LDA run on Al0.67Sc0.33N:Gd (4.17 cat%), layered hexagonal structure with the layers fixed flat, zero external stress, random alloy modelled by one Al30Sc16Gd2N48 SQS (remark: not checked against measurements) finished: ΔE relative to wurtzite = 53.8 meV per formula unit
HSE06 on r²SCAN+rVV10 geometries run on layered hexagonal (held flat) AlN with Li on 16.7% of the cation sites and V on 16.7% of the cation sites, stress-free, one quasi-random Al32Li8V8N48 cell (remark: not checked against measurements; a structure wasn't relaxed in its final electronic state; a structure has almost no gap, so the k-mesh may be too coarse; an electronic state is unsure; sensitive to the k-mesh or electronic state) finished: ΔE relative to wurtzite = 53.7 meV per formula unit
r2SCAN run on layer-ordered Sc-substituted AlN (layered hexagonal, no buckling allowed, 41.7 cation% Sc in total, all in alternate basal planes), fully relaxed Al28Sc20N48 supercell (remark: not checked against measurements) finished: ΔE relative to wurtzite = 90.6 meV per formula unit
r²SCAN+rVV10 run on zinc blende AlN with Ca on 8.33% of the cation sites and Ge on 8.33% of the cation sites, stress-free, one quasi-random Al40Ca4Ge4N48 cell (remark: not checked against measurements) finished: ΔE relative to wurtzite = 31.8 meV per formula unit
LDA run on rock-salt GaN co-doped with 12.5 at.% Zn and 12.5 at.% Zr (cation basis), zero external stress, random alloy modelled by one Ga36Zn6Zr6N48 SQS (remark: the same calculation in r2SCAN+rVV10 missed its lab check) finished: ΔE relative to wurtzite = 575.1 meV per formula unit
PBEsol run on vacancy-compensated Zr-doped zinc-blende Al0.75Sc0.25N (Zr on 6.25% and vacancies on 2.08% of cation sites), zero external stress, random alloy modelled by one Al32Sc12Zr3N48 SQS (remark: not checked against measurements) finished: ΔE relative to wurtzite = 129.0 meV per formula unit
r²SCAN+rVV10 run on rock salt-type AlN:Dy (4.17% of cations), zero external stress, random alloy modelled by one Al46Dy2N48 SQS (remark: this method missed its lab check) finished: ΔE relative to wurtzite = 342.4 meV per formula unit
LDA run on layered hexagonal (held flat) AlN with Ca on 25% of the cation sites and Ti on 25% of the cation sites, stress-free, one quasi-random Al24Ca12Ti12N48 cell (remark: not checked against measurements) finished: ΔE relative to wurtzite = 83.8 meV per formula unit
r²SCAN+rVV10 run on AlN:Lu (16.7 cat%), layered hexagonal structure with the layers fixed flat, zero external stress, random alloy modelled by one Al40Lu8N48 SQS (remark: not checked against measurements) finished: ΔE relative to wurtzite = 203.2 meV per formula unit
HSE06 on r²SCAN+rVV10 geometries run on rock salt-type AlN:In (16.7% of cations), zero external stress, random alloy modelled by one Al40In8N48 SQS (remark: the same calculation in r2SCAN+rVV10 missed its lab check) finished: ΔE relative to wurtzite = 496.4 meV per formula unit
r2SCAN run on In-substituted AlN in the zinc blende structure, with an In cation site fraction of 8.33%, zero external stress, random alloy modelled by one Al44In4N48 SQS (remark: not checked against measurements) finished: ΔE relative to wurtzite = 40.7 meV per formula unit
r2SCAN run on rock-salt GaN co-doped with 4.17 at.% Zn and 2.08 at.% Nb (cation basis), zero external stress, random alloy modelled by one Ga45Zn2NbN48 SQS (remark: the same calculation in r2SCAN+rVV10 missed its lab check) finished: ΔE relative to wurtzite = 888.1 meV per formula unit
LDA run on AlN:Sc (27.1 cat%), layered hexagonal structure with the layers fixed flat, zero external stress, random alloy modelled by one Al35Sc13N48 SQS (remark: not checked against measurements) finished: ΔE relative to wurtzite = 55.1 meV per formula unit
r²SCAN+rVV10 run on vacancy-compensated Ge-doped zinc-blende GaN (Ge on 12.5% and vacancies on 4.17% of cation sites), zero external stress, random alloy modelled by one Ga40Ge6N48 SQS (remark: not checked against measurements) finished: ΔE relative to wurtzite = 17.7 meV per formula unit
HSE06 on r²SCAN+rVV10 geometries run on vacancy-compensated Ge-doped zinc-blende AlN (Ge on 12.5% and vacancies on 4.17% of cation sites), zero external stress, random alloy modelled by one Al40Ge6N48 SQS (remark: not checked against measurements) finished: ΔE relative to wurtzite = 53.7 meV per formula unit
r2SCAN run on rock salt-type Al0.83Sc0.17N:Gd (8.33% of cations), zero external stress, random alloy modelled by one Al36Sc8Gd4N48 SQS (remark: the same calculation in r2SCAN+rVV10 missed its lab check) finished: ΔE relative to wurtzite = 309.7 meV per formula unit
LDA run on layered hexagonal (held flat) GaN with O on 6.25% of the anion sites and compensating vacancies on 2.08% of the cation sites, stress-free, Ga47N45O3 cell (remark: not checked against measurements) finished: ΔE relative to wurtzite = 446.1 meV per formula unit
r2SCAN run on rock salt ZnO with uncompensated vacancies on 2.08% of the O sites, fully relaxed Zn48O47 supercell (remark: the same calculation in r2SCAN+rVV10 missed its lab check) finished: ΔE relative to wurtzite = 217.0 meV per formula unit
LDA run on zinc blende GaN with Mg on 8.33% of the cation sites and Nb on 4.17% of the cation sites, stress-free, one quasi-random Ga42Mg4Nb2N48 cell (remark: not checked against measurements) finished: ΔE relative to wurtzite = 51.0 meV per formula unit
LDA run on layered hexagonal GaN co-doped with 16.7 cat% Mg and 16.7 cat% Si, held flat, zero external stress, random alloy modelled by one Ga32Mg8Si8N48 SQS (remark: not checked against measurements) finished: ΔE relative to wurtzite = 404.8 meV per formula unit
LDA run on zb-GaN supercell whose cation sublattice is 4.17% beryllium and whose anion sublattice is 4.17% oxygen, zero external stress, random alloy modelled by one Ga46Be2N46O2 SQS (remark: not checked against measurements) finished: ΔE relative to wurtzite = 11.0 meV per formula unit
r²SCAN+rVV10 run on rock salt Al0.67Sc0.33N with compensating vacancies on 4.17% of the cation sites and compensating vacancies on 4.17% of the N sites, stress-free, one quasi-random Al30Sc16N46 cell (remark: this method missed its lab check) finished: ΔE relative to wurtzite = 44.3 meV per formula unit
PBEsol run on Zn/Hf co-doped zinc-blende GaN (16.7% Zn and 16.7% Hf, as fractions of cation sites), zero external stress, random alloy modelled by one Ga32Zn8Hf8N48 SQS (remark: not checked against measurements) finished: ΔE relative to wurtzite = 7.1 meV per formula unit
HSE06 on r²SCAN+rVV10 geometries run on rock-salt GaN co-doped with 8.33 at.% Ca and 8.33 at.% Si (cation basis), zero external stress, random alloy modelled by one Ga40Ca4Si4N48 SQS (remark: the same calculation in r2SCAN+rVV10 missed its lab check) finished: ΔE relative to wurtzite = 772.0 meV per formula unit